Calculated properties

| crystal | space group | functional | result | measured |
|---|---|---|---|---|
| Fe2O3 | Ia-3 | r2SCAN+U | magnetization M 0.0 μ_B/atom | Fe2O3 (γ): saturation moment per atom 0.46 μB |
| orthorhombic SrFe2O5 | Cmmm | r2SCAN+U | site magnetic moment (max.) 3.49 μ_B; magnetisation μ_0M 1.10 T; absolute spin polarisation at the Fermi level 12 %; energetic preference for ferromagnetism over the lowest-lying alternative ordering 7 meV per magnetic atom | - |
| rhombohedral HfZr2O6 | R-3m | r2SCAN | density ρ 6.74 g/cm3; decomposition energy (negative if stable) 258 meV per atom; E_coh 7.37 eV per atom | - |
| SrCaAu2As2 | Pnnm | r2SCAN+rVV10 | volume per atom 23 Å^3/atom | - |
| hexagonal Al3BC3 | P63/mmc | diffusion Monte Carlo on cohesion (with LDA's fixed nodes, against r2SCAN) | cohesive energy correction ΔE_coh from diffusion quantum Monte Carlo -0.03 eV per atom | - |
| rhombohedral Zr3O(11-20) slab | R-3c | r2SCAN | surface energy γ 1.9 J/m2 | - |
| hexagonal Zr18Mo8NiSi | P-6m2 | r2SCAN | K_0 132 GPa | - |
| tetragonal AlPO4 | I-42m | DD-RSH-CAM | computed DD-RSH-CAM minimum direct gap minus fundamental gap 0.89 eV | - |